Computed values

Compound, System, Method, Remark, net Mo loading per cycle at T = 400 °C [atoms/nm²], net Si loading per cycle at T = 400 °C [atoms/nm²]
"thermal ALD of MoSi2 on Mo/Si-terminated tetragonal MoSi2(110) from Mo(N(CH3)2)4, then SiH2I2", "doses: 10 Pa for 2 s then 100 Pa for 10 s, with 5 s purges", a mean-field microkinetic model on RPBE//rev-vdW-DF2 (worse than guessing on published processes), "this model missed its lab check; growth from the precursor alone may be false; the model has no sink for the precursor's carbon, so any that stays limits growth; some by-products' volatility is assumed; saturation is unsure, as dense layers rebuild the surface; no growth of MoSi2; that may be false, as this functional puts deposition too far uphill", 0.00, 0.00